Calculated properties

formula & case & theory & remark & result \\
\hline
Gd-doped polar orthorhombic Hf0.5Zr0.5O2 (Pca2₁) with Gd on 6.25% of cation sites and charge-compensating vacancies on 1.56% of O sites & (111) film at -2% biaxial strain, one quasi-random Hf15Zr15Gd2O63 cell, uniform polarization reversal with oxygen crossing the cation planes, through Pbcm & r2SCAN+rVV10 & not checked against measurements & ferroelectric switching barrier 128.4 meV per formula unit; end-point energy difference of the switching path (final minus initial) at fixed dopant arrangement 9.2 meV per formula unit; spontaneous polarization Ps (half the switched charge along c) 64.4 μC/cm²; Ps along the film normal 38.4 μC/cm² \\
Mg/Ta co-substituted wurtzite AlN with cation-site fractions of 16.7% Mg and 8.33% Ta & (0001) film at 0% biaxial strain, one quasi-random Al36Mg8Ta4N48 cell, lowest unconstrained path found for polarization reversal in 48 formula units & r²SCAN & not checked against measurements & ferroelectric switching barrier 78.8 meV per formula unit \\
Sr-doped polar orthorhombic HfO2 (Pca2₁) with Sr on 3.12% of cation sites and charge-compensating vacancies on 1.56% of O sites & (001) film at -2% biaxial strain, one quasi-random Hf31SrO63 cell, lowest unconstrained path found for polarization reversal in 32 formula units & HSE06 on r2SCAN+rVV10 geometries & not checked against measurements; the path passes a structure below both polar states & ferroelectric switching barrier 31.6 meV per formula unit \\
wz-AlN with a cation-site B concentration of 8.33% & stress-free, one quasi-random Al44B4N48 cell, uniform polarization reversal through the layered hexagonal structure & r²SCAN & not checked against measurements & ferroelectric switching barrier 278.1 meV per formula unit; end-point energy difference of the switching path (final minus initial) at fixed dopant arrangement 0.0 meV per formula unit \\
Ga-doped polar orthorhombic Hf0.5Zr0.5O2 (Pca2₁) with Ga on 6.25% of cation sites and charge-compensating vacancies on 1.56% of O sites & (111) film at +1% biaxial strain, one quasi-random Hf15Zr15Ga2O63 cell, uniform polarization reversal with oxygen crossing the cation planes, through Pbcm & DFT-LDA & not checked against measurements & ferroelectric switching barrier 146.7 meV per formula unit; end-point energy difference of the switching path (final minus initial) at fixed dopant arrangement 9.4 meV per formula unit; spontaneous polarization Ps (half the switched charge along c) 71.2 μC/cm² \\
polar orthorhombic (Pca21) Hf0.5Zr0.5O2 with Nb on 12.5% of the cation sites and compensating vacancies on 3.12% of the cation sites & stress-free, one quasi-random Zr14Hf13Nb4O64 cell, uniform polarization reversal with the polar and spacer layers swapping roles & HSE06 on r2SCAN+rVV10 geometries & not checked against measurements; the band's highest image may be no saddle & ferroelectric switching barrier 45.3 meV per formula unit \\
HfO2:Si (Pca2₁, Si on 6.25% of cation sites) & (001) film at 0% biaxial strain, one quasi-random Hf30Si2O64 cell, uniform polarization reversal through the tetragonal structure & r2SCAN+rVV10 & not checked against measurements; the tetragonal structure is distorted & ferroelectric switching barrier 32.8 meV per formula unit; end-point energy difference of the switching path (final minus initial) at fixed dopant arrangement 16.3 meV per formula unit; spontaneous polarization Ps (half the switched charge along c) 41.6 μC/cm² \\
polar orthorhombic HfO2 with both Sn substitution (3.12% of cation sites) and uncompensated O-site vacancies (1.56% of O sites) & stress-free, one quasi-random Hf31SnO63 cell, lowest unconstrained path found for polarization reversal in 32 formula units & r²SCAN & not checked against measurements; the path passes a structure below both polar states; the saddle is unconfirmed; a path that begins at a vacancy wasn't tried & ferroelectric switching barrier 63.8 meV per formula unit \\
wz-GaN with a cation-site Gd concentration of 16.7% & (0001) film at +1% biaxial strain, one quasi-random Ga40Gd8N48 cell, uniform polarization reversal through the layered hexagonal structure & HSE06 on r2SCAN+rVV10 geometries & not checked against measurements & ferroelectric switching barrier 420.2 meV per formula unit \\
wurtzite ZnO with Mg on 66.7% of the cation sites & (0001) film at -2% biaxial strain, one quasi-random Mg32Zn16O48 cell, lowest unconstrained path found for polarization reversal in 48 formula units & r2SCAN+rVV10 & not checked against measurements & ferroelectric switching barrier 69.0 meV per formula unit \\
wurtzite AlN doped with Sc (16.7% of all cation sites), with the dopants filling adjacent c-planes in sequence & stress-free, Al40Sc8N48 cell, lowest unconstrained path found for polarization reversal in 48 formula units & HSE06 on r2SCAN+rVV10 geometries & not checked against measurements & ferroelectric switching barrier 73.9 meV per formula unit \\
HfO2:Sn (Pca2₁, Sn on 18.8% of cation sites) & stress-free, one quasi-random Hf26Sn6O64 cell, uniform polarization reversal through the tetragonal structure & GGA-PBEsol & not checked against measurements; the tetragonal structure is distorted & ferroelectric switching barrier 63.3 meV per formula unit; end-point energy difference of the switching path (final minus initial) at fixed dopant arrangement 1.2 meV per formula unit; spontaneous polarization Ps (half the switched charge along c) 48.4 μC/cm² \\
wz-AlN with a cation-site In concentration of 33.3% & (0001) film at +2% biaxial strain, one quasi-random Al32In16N48 cell, lowest unconstrained path found for polarization reversal in 48 formula units & HSE06 on r2SCAN+rVV10 geometries & not checked against measurements & ferroelectric switching barrier 83.3 meV per formula unit \\
La–Ga co-doped polar o-phase ZrO2 (Pca2_1) with La on 3.12% and Ga on 3.12% of cation sites, compensated by vacancies on 1.56% of O sites & stress-free, one quasi-random Zr30LaGaO63 cell, uniform polarization reversal with the polar and spacer layers swapping roles & r2SCAN+rVV10 & not checked against measurements & ferroelectric switching barrier 33.5 meV per formula unit; end-point energy difference of the switching path (final minus initial) at fixed dopant arrangement 18.1 meV per formula unit; spontaneous polarization Ps (half the switched charge along c) 47.5 μC/cm² \\
polar orthorhombic (Pca2_1) ZrO2, Sc on 6.25% of cation sites, compensating O vacancies on 1.56% of O sites, uncompensated O vacancies on 1.56% of O sites & stress-free, one quasi-random Zr30Sc2O62 cell, uniform polarization reversal through the tetragonal structure & r²SCAN & not checked against measurements & ferroelectric switching barrier 36.4 meV per formula unit; end-point energy difference of the switching path (final minus initial) at fixed dopant arrangement 12.0 meV per formula unit; spontaneous polarization Ps (half the switched charge along c) 47.8 μC/cm² \\
La-doped polar orthorhombic Hf0.5Zr0.5O2 (Pca2₁) with La on 6.25% of cation sites and charge-compensating vacancies on 1.56% of O sites & (111) film at +2% biaxial strain, one quasi-random Hf15Zr15La2O63 cell, uniform polarization reversal with the polar and spacer layers swapping roles & HSE06 on r2SCAN+rVV10 geometries & not checked against measurements & ferroelectric switching barrier 22.0 meV per formula unit \\
Pca2₁ ZrO2 with Ga on 3.12% and Ta on 3.12% of the cation sites & stress-free, one quasi-random Zr30GaTaO64 cell, uniform polarization reversal with oxygen crossing the cation planes, through Pbcm & GGA-PBEsol & not checked against measurements & ferroelectric switching barrier 131.9 meV per formula unit; end-point energy difference of the switching path (final minus initial) at fixed dopant arrangement -0.9 meV per formula unit; spontaneous polarization Ps (half the switched charge along c) 69.0 μC/cm² \\
Mg-doped polar orthorhombic HfO2 (Pca2₁) with Mg on 6.25% of cation sites and charge-compensating vacancies on 3.12% of O sites & stress-free, one quasi-random Hf30Mg2O62 cell, lowest unconstrained path found for polarization reversal in 32 formula units & DFT-LDA & not checked against measurements & ferroelectric switching barrier 32.8 meV per formula unit \\
orthorhombic Pca2_1 ZrO2:Ce with Ce on 12.5% of cation sites and the dopants put into adjacent cation planes in turn, the planes normal to the polar phase's c axis & stress-free, Zr28Ce4O64 cell, lowest unconstrained path found for polarization reversal in 32 formula units & GGA-PBEsol & not checked against measurements; its saddle is one of uniform reversal & ferroelectric switching barrier 14.1 meV per formula unit \\
Sc-doped polar orthorhombic ZrO2 (Pca2₁) with Sc on 6.25% of cation sites and charge-compensating vacancies on 1.56% of O sites & (111) film at 0% biaxial strain, one quasi-random Zr30Sc2O63 cell, lowest unconstrained path found for polarization reversal in 32 formula units & GGA-PBEsol & not checked against measurements; its saddle is one of uniform reversal & ferroelectric switching barrier 28.1 meV per formula unit \\
wz-GaN with a cation-site Sc concentration of 8.33% & (0001) film at +3% biaxial strain, one quasi-random Ga44Sc4N48 cell, uniform polarization reversal through the layered hexagonal structure & HSE06 on r2SCAN+rVV10 geometries & not checked against measurements & ferroelectric switching barrier 378.2 meV per formula unit \\
polar orthorhombic (Pca21) HfO2 with Ca on 3.12% of the cation sites and compensating vacancies on 1.56% of the O sites & (001) film at +2% biaxial strain, one quasi-random Hf31CaO63 cell, uniform polarization reversal with oxygen crossing the cation planes, through Pbcm & HSE06 on r2SCAN+rVV10 geometries & not checked against measurements & ferroelectric switching barrier 202.5 meV per formula unit \\
ZrO2:Ge (Pca2₁, Ge on 6.25% of cation sites) & (111) film at 0% biaxial strain, one quasi-random Zr30Ge2O64 cell, uniform polarization reversal with the polar and spacer layers swapping roles & DFT-LDA & not checked against measurements & ferroelectric switching barrier 16.5 meV per formula unit; end-point energy difference of the switching path (final minus initial) at fixed dopant arrangement 0.0 meV per formula unit; spontaneous polarization Ps (half the switched charge along c) 48.0 μC/cm² \\
La–Y co-doped polar o-phase ZrO2 (Pca2_1) with La on 3.12% and Y on 3.12% of cation sites, compensated by vacancies on 1.56% of O sites & stress-free, one quasi-random Zr30LaYO63 cell, uniform polarization reversal with oxygen crossing the cation planes, through Pbcm & GGA-PBEsol & not checked against measurements & ferroelectric switching barrier 127.5 meV per formula unit; end-point energy difference of the switching path (final minus initial) at fixed dopant arrangement -2.8 meV per formula unit; spontaneous polarization Ps (half the switched charge along c) 65.4 μC/cm² \\
polar orthorhombic (Pca2_1) HfO2, Ca on 3.12% of cation sites, compensating O vacancies on 1.56% of O sites, uncompensated O vacancies on 1.56% of O sites & stress-free, one quasi-random Hf31CaO62 cell, uniform polarization reversal with oxygen crossing the cation planes, through Pbcm & DFT-LDA & not checked against measurements & ferroelectric switching barrier 156.6 meV per formula unit; end-point energy difference of the switching path (final minus initial) at fixed dopant arrangement 8.8 meV per formula unit; spontaneous polarization Ps (half the switched charge along c) 66.0 μC/cm² \\
Gd-doped polar orthorhombic ZrO2 (Pca2₁) with Gd on 6.25% of cation sites and charge-compensating vacancies on 1.56% of O sites & (111) film at -1% biaxial strain, one quasi-random Zr30Gd2O63 cell, lowest unconstrained path found for polarization reversal in 32 formula units & r2SCAN+rVV10 & not checked against measurements & ferroelectric switching barrier 17.1 meV per formula unit \\
Mg/Ti co-substituted wurtzite AlN with cation-site fractions of 8.33% Mg and 8.33% Ti & (0001) film at 0% biaxial strain, one quasi-random Al40Mg4Ti4N48 cell, lowest unconstrained path found for polarization reversal in 48 formula units & r2SCAN+rVV10 & not checked against measurements & ferroelectric switching barrier 79.9 meV per formula unit \\
polar orthorhombic (Pca21) Hf0.5Zr0.5O2 with Ti on 3.12% of the cation sites & stress-free, one quasi-random Zr16Hf15TiO64 cell, uniform polarization reversal with the polar and spacer layers swapping roles & GGA-PBEsol & not checked against measurements; another path to the same state is lower & ferroelectric switching barrier 88.5 meV per formula unit \\
Mg/Nb co-substituted wurtzite GaN with cation-site fractions of 33.3% Mg and 16.7% Nb & stress-free, one quasi-random Ga24Mg16Nb8N48 cell, lowest unconstrained path found for polarization reversal in 48 formula units & r2SCAN+rVV10 & not checked against measurements & ferroelectric switching barrier 58.0 meV per formula unit \\
ZnO (wurtzite) & (0001) film at +2% biaxial strain, lowest unconstrained path found for polarization reversal in 48 formula units & GGA-PBEsol & not checked against measurements & ferroelectric switching barrier 52.3 meV per formula unit \\
Al-doped polar orthorhombic HfO2 (Pca2₁) with Al on 6.25% of cation sites and charge-compensating vacancies on 1.56% of O sites & (111) film at +2% biaxial strain, one quasi-random Hf30Al2O63 cell, uniform polarization reversal with the polar and spacer layers swapping roles & r2SCAN+rVV10 & not checked against measurements; another path to the same state is lower & ferroelectric switching barrier 55.7 meV per formula unit \\
wurtzite GaN with B on 4.17% of the cation sites & (0001) film at -2% biaxial strain, one quasi-random Ga46B2N48 cell, lowest unconstrained path found for polarization reversal in 48 formula units & GGA-PBEsol & not checked against measurements & ferroelectric switching barrier 118.0 meV per formula unit \\